According to PBEsol, the band of the O-C stretch of CH3 bonded to O (mixed with the Hf-O stretch of O bonded to C and Hf; the higher in wavenumber of 2 such; one mode per cell) at the reacting site after the step O-Hf(OMe)3* + H2S → O-Hf(OMe)2(SH)* + MeOH (earlier: Hf(OMe)4 monomer binds at O-H and loses OMe as MeOH) on α-cristobalite SiO2(101) with 4.9 single silanols per nm² (1.6 nm² cell) (remark: not checked against measurements; the product may have lower forms) has an IR intensity per cell with the field normal to the surface of 110 km/mol.